Within r²SCAN+rVV10, Sr$_{3}$ZrO$_{5}$ (strontium zirconium oxide) in I4/mcm is found to have a formation energy per atom of -3.16 eV per atom. La$_{24}$Ga$_{7}$VO$_{48}$ (lanthanum gallium vanadium oxide) in Cm was studied in r²SCANh, where its formation energy per atom equals -3.39 eV per atom.